Simulation summary

Formula  Case  Functional  Remark  Energy of the segregated solute minus that of the solute on a substitutional site in bulk Cu [eV]
Ti-doped Σ11 (332)[1-10] symmetric tilt grain boundary in fcc Cu  solute at the Cu site with the most free volume, 1 atom per 1.20 nm²  r2SCAN  this method missed its lab check  -0.31